Computed values

Within GGA-PBEsol, SrTe [No. 194] is found to have a wavenumber of the lowest-lying optical phonon at the Brillouin zone centre (negative if imaginary) of 79.74 1/cm.

Within HSE12s, RhSbSe [No. 198] (at 10 GPa) is found to have an average volume per atom of 18.4 Å³ per atom.